DFT results

Crystal & System & Functional & Remark & Result \\
\hline
monoclinic Hf$_{0.5}$Zr$_{0.5}$O$_{2}$, space group P21/c & in-plane cell vectors of the polar phase's (011) plane scaled by -2% biaxial strain, own orientation of lowest energy, one special quasi-random Hf$_{16}$Zr$_{16}$O$_{64}$ cell & r2SCAN+rVV10 & - & mean bond length around Zr 2.140 angstrom \\
monoclinic P21/c ZrO$_{2}$ co-doped with Ba (6.25%) and Mo (6.25%) on the cation sublattice & zero external stress, random alloy modelled by one Zr$_{28}$Ba$_{2}$Mo$_{2}$O$_{64}$ SQS & r2SCAN+rVV10 & the monoclinic phase is strongly distorted & mean bond length around Zr 2.130 angstrom; mean bond length around Mo 1.882 angstrom \\
180° ferroelectric domain wall parallel to (100) in the polar orthorhombic (Pca2_1) phase of ZrO$_{2}$ & tetragonal mode not reversed, polar layers unshifted, strain ⊥ P: -3% along a, 0% along b & r2SCAN+rVV10 & - & average bond length of Zr in the domain interior 2.146 angstrom; mean bond length of Zr at the wall 2.144 angstrom; mean Zr bond length at the transition state for domain-wall motion 2.151 angstrom \\